First-principles data

a-SiO2, surface OH number density = 4.1 per nm², etch step (*O)SiF3 + H2O(g) → *OH + SiF3(OH)(g) (H2O breaking the last Si-O back bond; once the site has reacted with 2 HF), initial bond lengths at one Si site: Si–F 1.57, 1.57, 1.57 Å, Si–O 1.59 Å, cell area 1.45 nm² | HSE06-D3(BJ)//r²SCAN+rVV10 (remark: r2SCAN+rVV10 missed its lab check on barriers; one patch of a glass that a learned potential made; one site of one small amorphous model; the surface is metastable, as it has a lower form) | activation barrier relative to the adsorbed state 1.54 eV | transition-state energy relative to the separated reactants 0.71 eV | reverse activation energy from the adsorbed products 1.08 eV
H-Si(110) surface with each top Si atom singly terminated, etch step (*Si)(*SiH)2Si(OH) + H2O(g) → (*Si)(*SiH)Si(OH)2 + *SiH2 (H2O breaking the Si-Si chain bond), supercell cross-section 1.25 nm² | rev-vdW-DF2//r²SCAN+rVV10 (remark: r2SCAN+rVV10 missed its lab check on barriers) | activation barrier relative to the adsorbed reactants 2.05 eV | transition-state energy relative to the separated reactants 1.71 eV | reverse activation energy 1.40 eV
amorphous Si3N4 with 4.3 NH2 and 4.3 NH per nm², carrying the product of Mo(PhEt)2 → Mo(PhEt)* + PhEt, reaction Mo(PhEt)* + H2 → Mo(H2)* + PhEt (with further changes of bonds, with the co-reactant's H-H bond parted), 1.16 nm² cell | HSE06-D3(BJ)//r²SCAN+rVV10 (remark: not checked against measurements; a lower path may exist; its edge-sharing tetrahedra may be unusually reactive; one patch of a glass that a learned potential made; other bonds change too; the precursor's own reaction is doubtful; the saddle covers only part of the step; the slab has a lower form) | activation energy from the adsorbed state 1.69 eV | transition-state energy relative to the separated reactants 1.54 eV
otherwise hydrogen-terminated Si(110) surface, reaction SiH3CH3(g) → SiH2CH3* + H* (dissociative adsorption) at two bonded surface atoms (bare Ge and bare Ge), periodic surface cell, 1.25 nm² | rev-vdW-DF2//r²SCAN+rVV10 (remark: r2SCAN+rVV10 missed its lab check on barriers) | activation barrier relative to the adsorbed state 0.80 eV | transition-state energy relative to the separated reactants 0.40 eV | reverse activation energy 1.87 eV | overall activation energy, largest rise from any state to a later one 0.80 eV
non-crystalline HfO2 with 6.7 surface OH groups per square nanometer, reaction SiH3Me → SiH2Me* + H* (SiH3Me = methylsilane), simulation cell cross-section 1.19 nm² | rev-vdW-DF2//r²SCAN+rVV10 (remark: r2SCAN+rVV10 missed its lab check on barriers; one patch of a glass that a learned potential made) | activation energy from the adsorbed state 0.95 eV | transition-state energy relative to the separated reactants 0.46 eV